Computed values

We ran PBE+D3(BJ) on Sn$_{3}$S$_{5}$Se (P3m1) (uniaxial strain ε = +1% along [11$\bar{2}$0]) and found that its hole mass (harmonic mean over directions) is 0.549 m_e, its energy relative to the unstrained cell is 0.738 meV/atom and its uniaxial stress, positive in tension is 1.047 GPa.
We ran PBE+D3(BJ) on ordered AlSe$_{0.5}$S$_{0.5}$ (R3m) (pressurized to 1.5 GPa) and found that its hole mass (harmonic mean over directions) is 0.447 m_e.
When LaScAl$_{2}$O$_{6}$ (P$\bar{3}$m1) ((10$\bar{1}$0) plane strained biaxially by +1%) is calculated with DFT-PBE, the hole mass (harmonic mean over directions) is 1.758 m_e, the energy relative to the unstrained cell is 1.647 meV/atom and the mean in-plane stress, positive in tension is 2.162 GPa.
When MgZn$_{3}$GeO$_{6}$ (R3m) is calculated with DFT-PBE (remark: doubtful: the gap is so narrow that the bands may be inverted), the hole mass (harmonic mean over directions) is 0.493 m_e.